{"formula": "Ba4Cd2Bi3As", "sg": "Cm", "xc": "DFT (r2SCAN)", "volume [A^3/atom]": 38.5}
{"formula": "Ga4TeS3H4", "sg": "P1", "xc": "HSE06+D3(BJ)", "volume [A^3/atom]": 19.4}